Computed values

[transition-state theory on r²SCAN+rVV10] organosilicate glass (SiCOH) with one methyl group to each Si (modelled as Si22C22O33H66), reaction Si-CH3 + CH3OH → Si-OCH3 + CH4 of one molecule with one Si-CH3 bond, at one 1.86 Å bond picked as typical, with the attacked Si bonded to 2 O and 2 C, and the leaving C to 3 H and 1 Si at angles of 110°, 111° and 112° to the bond (remark: not checked against measurements; the glass is a bond-switching model; no tunnelling or back reaction): log₁₀ A (pre-exponential factor A in s⁻¹, with zero-point correction, 900 °C) = 12.7
[r²SCAN+rVV10 with HSE06 band edges] tetragonal MgZnSe2 (space group P-4m2, No. 115), Sn_{Zn}, ordered alloy: ZPL position for hole capture by a center of charge 0 = 1.60 eV, reorganisation energy λ for hole capture by a centre of charge 0 = 0.41 eV, mean phonon energy of the q → q + 1 hole-capture transition with q = 0 = 23 meV, lower limit of the Huang-Rhys parameter for hole capture at q = 0 = 17.8, classical barrier height Eb for nonradiative h⁺ capture at q = 0 = 0.87 eV, PL band width W(300 K) for hole capture by the 0 state = 0.35 eV
[LDA on r²SCAN+rVV10 geometries] wurtzite Al0.67Sc0.33N(0001) film sandwiched between two Pt(111) electrodes under short-circuit boundary conditions, 8 cation planes thick, ordered alloy with zigzag chains of the rarer cation, fcc Pt strained to fit the film, single domain, with 1/3 F added for each outermost cation at its top interface (remark: not checked against measurements; an interface reacted): ΔΦBn (mean of top and bottom interfaces, up minus down polarization) = -0.73 eV, ΔE (Pup state minus P_down state) = -0.32 J/m²
[ωB97M-V//ωB97X-D3(BJ)] gas-phase dissociation CuF(dmap)⁺ → CuF + dmap⁺ (rearranged), dmap: 1-dimethylamino-2-propoxo (remark: not checked against measurements; a ground state's spin is unsure; the ion is at best metastable): ΔE_diss(0 K) = -0.92 eV
[LAK on r²SCAN geometries] amorphous Ga-Zn oxide (Ga:Zn = 5:1), O atom (bonded to 3 Ga at 1.87 to 1.94 Å), defect-free, quenched sample 7 (remark: such values missed their lab check; a learned potential made the glass): C_Q(¹⁷O) = 4.69 MHz
[LAK on r²SCAN geometries] amorphous In-Zn-O with In:Zn = 1:5, O atom (bonded to 4 Zn; 2.69 Å from the defect) at an O vacancy (charge +2; the missing O was bonded to 4 Zn; nearest metals Zn at 1.9 Å, Zn at 2.0 Å, Zn at 2.1 Å, Zn at 2.9 Å and Zn at 3.3 Å) (remark: such values missed their lab check; a learned potential made the glass): C_Q(¹⁷O) = -1.78 MHz
[HSE06 on r²SCAN geometries] BAs (space group F-43m) doped with Ge to 2.3×10²¹ cm⁻³ (6.25% substitution of As), periodically repeated neutral dopants, lattice constants fixed at the undoped r2SCAN values, no SOC (remark: this method missed its lab check): m_opt (pristine host, rigid-band model, equal hole density) = 0.380 m_e, unscreened plasma frequency ħω_p (rigid-band model of the undoped host, same hole density) = 2.88 eV
[harmonic transition-state theory on RPBE//rev-vdW-DF2] SiICH3(ads) → CH3(ads) + SiI(ads) on Mo/Si-terminated t-MoSi2(110): log10 of the forward rate constant in s⁻¹ at 200 °C = -7.1, log10 of the forward rate constant in s⁻¹ at 300 °C = -3.6, log10 of the forward rate constant in s⁻¹ at 400 °C = -1.2, base-10 logarithm of the per-site reverse rate constant in s⁻¹ at 300 °C and unit coverages = 1.3
[RPBE] a single Bi adatom on bare ZrN(100) (remark: the same calculation in r2SCAN+rVV10 missed its lab check on metal adatoms; the program warned about an electronic state): adatom binding energy relative to the free atom (negative = bound) = -2.222 eV
[DD-PBE0 on HSE06 geometries] diamond cubic silicon, C_{Si}–Te_{Si} center, charge +1, spin 1/2, about C3v symmetry, nucleus: C with 3 Si at 1.92 Å, part of the defect and with the most spin (remark: sensitive to the k-mesh): Voronoi spin population of the atom = 0.511 electrons
[PBEsol ΔSCF on r²SCAN+rVV10 geometries] TiN(100) (clean surface), Si atom (in C3H10NSi; bonded to N and 3 C) of the adsorbed product of the step SiMe3(NHSiMe3) → SiMe3* + NHSiMe3*, coverage 0.86 × 10¹⁴ cm⁻² (remark: its lab check passed, but had no case like this; the program warned about the relaxation's electronic state; the product may have lower forms; the hole is probably overscreened in this small cell): Si 2p3/2 BE (vs. EF, one-point calibration to experiment) = 101.15 eV
[DLPNO-CCSD(T)/CBS//B3LYP-D4 plus ωB97M-V/SMD solvation] wet-chemical scission of the aluminum silicate model compound Al(OH)2(H2O)–OSi(OH)3 at its Al–O linkage by HF combined with H3O⁺ in aqueous medium, via initial addition of the incoming ligand to the metal, 1 M etchant as a preformed complex, 3 added explicit waters (remark: this method missed its lab check; the metal has fewer neighbors than in many solids, so may react far more easily than its film; the metal may hold too few waters; ωB97M-V's barriers on metals are below measured ones; forms with a further bridge, which can be much lower, were left out): ΔG‡(25 °C, largest rise from reactants or any earlier minimum) = 69.6 kJ/mol, decadic logarithm of the Eyring–Polanyi rate per bond in s⁻¹ at 25 °C with the pre-formed etchant complex at 1 mol dm⁻³ = 0.6